Computed values

r2SCAN+rVV10 predicts that L12 VPd₃ (+0.8% biaxial strain in the (111) plane) (remark: not the ground state; doubtful) has a magnetic moment per atom of 0.33 μB per atom.